{"formula": "initially bare α-Al2O3(0001), after replacing 2.9 O per nm² by S", "case": "periodic surface cell, 1.37 nm² in area", "xc": "r²SCAN+rVV10", "remark": "a rebuilt layer, which a real surface needn't reach; from a provisional projection", "mean ICOHP of the intact back bonds to O before the modification (lifted surface Al bonded to 1 S of the added atoms) [eV]": -5.75, "mean ICOHP of the intact back bonds to O after the modification (lifted surface Al bonded to 1 S of the added atoms) [eV]": -5.80}
{"formula": "OH-terminated MgO(111) (initial bridging hydroxyl density 13.1 nm⁻²) with HCl adsorbed at a coverage of 6.6 nm⁻²", "case": "periodic surface cell, 0.92 nm² in area", "xc": "r²SCAN+rVV10", "remark": "a rebuilt layer, which a real surface needn't reach; from a provisional projection", "mean ICOHP of the intact back bonds to O before the modification (lifted surface Mg bonded to 2 Cl of the added atoms) [eV]": -1.52, "mean ICOHP of the intact back bonds to O after the modification (lifted surface Mg bonded to 2 Cl of the added atoms) [eV]": -1.44}